Computed values

CuPt-ordered GaAlAs2 by PBEsol → average volume per atom 22.8 Å^3/atom